Crystal  Case  Method  Remark  Core-level Au 4f7/2 binding energy (from the Fermi level, calibrated to one measured line) [eV]  Core-level Au 4f7/2 binding-energy shift (relative to the substrate's own line) [eV]  Initial-state part of the Au 4f7/2 shift (relative to the substrate's own line) [eV]  Final-state (screening) part of the Au 4f7/2 shift (relative to the substrate's own line) [eV]
bare Au(111)  surface Au atom (bonded to 9 Au, and to Cl of the adsorbate; level with the adsorbate-free surface's top heavy atom; one of 3 alike) beside the adsorbed product of the step MoO2Cl2 → MoO2Cl* + Cl*, coverage 0.86 per nm²  r2SCAN ΔSCF on r2SCAN+rVV10 geometries  its lab check passed, but had no case like this; the real surface's full reconstruction is left out; the product may have lower forms  83.53  -0.41  -0.40  -0.01